DFT results

## hydroxylated monoclinic HfO2(-111), with 2.3 terminal OH and 2.3 bridging OH per nm², N atom (in C8H19N2OW; bonded to C and W) of the adsorbed product of the step O-W(NtBu)2(NMe2)* + H2O → O-W(NtBu)2(OH)* + HNMe2 (earlier: W(NtBu)2(NMe2)2 binds at O-H and loses NMe2 as HNMe2), coverage 0.76 per nm²
PBEsol ΔSCF on r2SCAN+rVV10 geometries results
remark: not checked against measurements; the product may have lower forms
core-level N 1s binding-energy shift (relative to N bonded to C and W in gaseous W(NtBu)2(NMe2)2): 0.48 eV

## amorphous In-Ga-Zn oxide (In:Ga:Zn = 1:3:6), O atom (neighbours Ga at 1.90 Å (which has 4 O), Zn at 1.97 Å (4 O), Zn at 1.98 Å (4 O), Zn at 2.06 Å (3 O); 2.71 Å from the defect) at an O vacancy holding one H (charge +1; as H on metal; the missing O was bonded to 4 Zn; nearest metals Zn at 2.0 Å, Zn at 2.0 Å, Zn at 2.9 Å, Zn at 2.9 Å and Zn at 3.3 Å)
HSE06 on r2SCAN geometries results
remark: such values missed their lab check; a learned potential made the glass
oxygen-17 quadrupolar coupling C_Q: -2.83 MHz
quadrupole asymmetry parameter η: 0.75

## glassy Ga2O3, O atom (bonded to 4 Ga; 3.99 Å from the defect) at interstitial H (charge +1; as a hydroxyl; nearest metals Ga at 2.3 Å, Ga at 2.4 Å, Ga at 2.7 Å, Ga at 2.7 Å and Ga at 3.0 Å)
LAK on r2SCAN geometries results
remark: such values missed their lab check; a learned potential made the glass
oxygen-17 quadrupolar coupling C_Q: 3.63 MHz

## uncoated RuAl(110) substrate, ordered monolayer of the alcohol C12H26O (R-OH → RO* + ½ H2, R = dodecyl), 3.99 molecules per nm², 1 per cell
r2SCAN+rVV10 on rev-vdW-DF2 geometries results
remark: not checked against measurements; r2SCAN+rVV10's magnetism here may be an artefact
grafting energy per molecule from the vapour onto the ungrafted surface (favourable when negative): -2.07 eV
bare-surface work function Φ0: 4.80 eV

## tetragonal germania, Ru at the Ge position, charge +1, spin 3/2, about D2h symmetry, nucleus: O with 3 Ge at 1.88 to 1.91 Å, 3.45 Å from the atom with the most spin, mean of 4 alike
DFT-HSE06 results
a_iso(¹⁷O): -2.49 MHz
¹⁷O dipolar hyperfine coupling T (A∥ = a_iso + 2T): -0.62 MHz
electric quadrupole interaction constant eQV_zz/h of O-17: 8.16 MHz
η: 0.14
net spin within the atom's Voronoi cell: 0.012 electrons
site-projected net spin of s character (PAW sphere): 0.001 electrons

## amorphous In-Ga oxide (In:Ga = 1:5), O atom (bonded to 1 In and 2 Ga; 3.52 Å from the defect) at interstitial H (charge +1; as a hydroxyl; nearest metals Ga at 2.3 Å, Ga at 2.5 Å, In at 2.5 Å, Ga at 2.6 Å and Ga at 3.0 Å)
HSE06 on r2SCAN geometries results
remark: such values missed their lab check; a learned potential made the glass
oxygen-17 quadrupolar coupling C_Q: 6.38 MHz

## cubic platinum dialuminide (Fm-3m, cubic), freestanding 1.25-nm-thick (110)-oriented thin film, 6 atomic layers, 300 K, current along [1-10]
DFT-r2SCAN results
remark: not checked against measurements
G_ball/W (ΔEF = -0.2 eV): 9.96 G₀/nm
G_ball/W (ΔEF = -0.1 eV): 10.1 G₀/nm
G_ball/W (ΔEF = +0.1 eV): 10.5 G₀/nm
G_ball/W (ΔEF = +0.2 eV): 10.6 G₀/nm

## free-standing GaS monolayer with an N adatom
r2SCAN+rVV10 + spin-orbit coupling results
remark: the same atoms are lower as another defect; such values missed their lab check
transition level ε(1+/0) measured from the VBM: 0.04 eV
transition level ε(1+/0) measured down from the CBM: 2.76 eV
ε(+1/0) vs. vacuum: -6.45 eV
transition level ε(0/1-) measured from the VBM: 1.86 eV
transition level ε(0/1-) measured down from the CBM: 0.94 eV
ε(0/-1) vs. vacuum: -4.63 eV